Calculated properties

arsenic-substituted GaN in the wurtzite structure at an anion-site concentration of 2.08%, no external stress, supercell composition Ga₄₈N₄₇As by HSE06 (remark: not checked against measurements) => static k value perpendicular to the c-axis at fixed strain 9.47, κ_33 (static, fixed strain) 10.55